Computed values

We ran VASP (PBEsol, Makov-Payne) on fourfold-coordinated vacancy adjacent to Nb and La in HfO₂ at Δμ(O) = −1.8 eV and found that its first-electron trap depth is 1.74 eV, its optical trap energy of the first electron is 2.85 eV and its defect correlation energy U is 0.303 eV.